First-principles data

Formula; Space group; Case; Theory; Result
hexagonal HLaS; P-6m2; at a pressure of 9 GPa; r2SCAN; computed E_gap 2.41 eV
monoclinic Au5Mo; P2/m; (001)-plane biaxial strain: -1.6%; SevenNet-l3i5 (machine-learned potential); average volume per atom 17.9 A^3/atom